{"formula": "As2 O3", "sg": "Fdd2", "xc": "GLLB-SC", "hole mass (harmonic mean over directions) [m_e]": 1.417}
{"formula": "ordered In₀.₅Ga₁.₅O₃", "sg": "Cm", "case": "uniaxial [100] strain of -3%, laterally clamped", "xc": "GGA-PBE", "hole mass (harmonic mean over directions) [m_e]": 2.857, "energy relative to the unstrained cell [meV/atom]": 6.779, "uniaxial stress, positive in tension [GPa]": -5.782}
{"formula": "Al1 B5 N6", "sg": "R32", "case": "(0001) in-plane biaxial strain of +1%", "xc": "LDA", "hole mass (harmonic mean over directions) [m_e]": 0.979}
{"formula": "O4 Sc1 Ta1", "sg": "P2₁", "xc": "GGA-PBE", "remark": "doubtful", "hole mass (harmonic mean over directions) [m_e]": 3.175}
{"formula": "Ca1 Hf1 Mo1 O6", "sg": "P312", "xc": "r²SCAN", "hole mass (harmonic mean over directions) [m_e]": 4.694}
{"formula": "Cd3Br4Cl2", "sg": "P-1", "case": "-2.4% biaxial strain in the (100) plane", "xc": "r²SCAN", "remark": "doubtful", "hole mass (harmonic mean over directions) [m_e]": 1.180}
{"formula": "RbPbI2Br", "sg": "P4/mmm", "case": "at 1 GPa", "xc": "rVV10", "hole mass (harmonic mean over directions) [m_e]": 0.132}
{"formula": "K1 O6 Sc1 Ti2", "sg": "Fm3̄m", "xc": "GGA-PBE", "remark": "doubtful", "hole mass (harmonic mean over directions) [m_e]": 1.034}